First-principles data

Crystal; Case; Theory; Remark; Result
interstitial S in the subsurface region of the Si-terminated MnP-type RhSi(011) surface; b<a<c axes, S at 1.3 atoms per nm², lowest-energy site in the 2.15–4.3 Å depth range; rev-vdW-DF2; a whole plane shifted sideways, so it may depend on the slab's size; "height of S above the clean surface's top atoms -4.12 Å; distance from S to the nearest Si 2.09 Å; distance from S to the nearest Rh 2.21 Å; Bader charge of S -0.67 e"
S in a subsurface interstitial site below the Al-terminated (110) face of TiAl in the γ phase; indices of the four-atom cell, 1.5 S atoms/nm², most stable site 2.15 to 5 Å deep; rev-vdW-DF2; metastable, as a structure with a displaced host atom lies lower; "height of S above the clean surface's top atoms -5.41 Å; distance from S to the nearest Ti 2.24 Å; distance from S to the nearest Al 2.30 Å; Bader charge of S -1.99 e"
S at a subsurface interstitial site of Ti(0001); 1.9 sulfur atoms per nm², in the most stable of the sites lying 2.15 to 4.3 Å under the surface; rev-vdW-DF2; magnetic, but relaxed without spin; "height of S above the clean surface's top atoms -3.22 Å; distance from S to the nearest Ti 2.31 Å; Bader charge of S -1.66 e"